First-principles data

tmm adsorbed on Ru(10-15) (tmm: trimethylenemethane) was studied in RPBE//rev-vdW-DF2 (remark: the same calculation in rev-vdW-DF2 missed its lab check), where its formation energy (against CH4(g) and H2(g)) equals 3.45 eV.
Within transition-state theory on optB88-vdW//r²SCAN+rVV10, the reaction [S]* + AlCl3 → Cl* + [S]AlCl2* at a full inhibitor layer of butanethiol (bound by BuSH → C4H9* + S* + ½ H2; 2.7 per nm²) on bare tungsten(110) (1.48 nm² cell, gas at 10 Pa) (remark: not checked against measurements; an unconfirmed saddle; the product can fall back, so it assumes a further step that takes 1 s; with estimated vibrations) is found to have a log10 of the net rate per site in s⁻¹, ignoring competing reactions (150 °C) of -11.1, a log10 of the net rate per site in s⁻¹, ignoring competing reactions (250 °C) of -9.0 and a log10 of the net rate per site in s⁻¹, ignoring competing reactions (350 °C) of -7.5.
cleavage of the AlCl–Cl bond in gas-phase AlCl$_{2}$ was studied in PBE0-D3(BJ)//ωB97X-D3(BJ) (remark: not checked against measurements), where its bond dissociation energy at 0 K equals 3.11 eV.
N_O near the a-Al$_{2}$O$_{3}$/a-InGaZnO$_{4}$ interface (2.7 Å into the amorphous InGaZnO4 from interface 2) was studied in hybrid DFT (HSE06) (remark: one site in one model; includes a wider rearrangement of the stack; an unsure charge correction; this method missed its lab check), where its transition level above valence band of amorphous InGaZnO4 (+3/+2) equals 1.49 eV.